Computed values

At the r²SCAN+D3(BJ) level, NbW2MoS8 [No. 25] ((010) biaxial strain, ε = +2%) shows a longest S–neighbour distance in the first coordination sphere of 2.465 angstrom and a strain perpendicular to the (010) plane of -0.602 %. At the DFT (PBE) level, CaFeOs2C4 [No. 63] shows a magnetic moment of 0.00 Bohr magnetons per atom. At the DFT (PBEsol) level, Ni2CoInSb [P3m1] shows a volume of 15.1 Å³/atom. According to DFT (PBEsol), AuIn2Sn2 [No. 41] ((001) biaxial strain, ε = +4.5%) (remark: doubtful) has a strain-induced change in total energy of 9.935 meV/atom. At the PBE+D3(BJ) level, Hf3ZrS6Se2 [Cm] (-1.2% biaxial strain in the (100) plane) shows a volume of 21.9 Å³/atom. At the rVV10 level, PbZnO2 [No. 51] (keeping the SnZnO2 lattice) shows an average nearest-neighbour interatomic distance of 2.088 angstrom and a mean bond length between the Pb site and its 4 nearest neighbours of 2.349 angstrom. According to DFT (PBEsol), a freestanding sheet of LaYGeI2 has a computed band gap of 0.20 eV. At the PET-OMat-S (machine-learned potential) level, Zr4Sb5P3 [Pm] (remark: without LO-TO splitting) shows a highest phonon wavenumber at q = 0 (without LO–TO splitting) of 328 cm-1.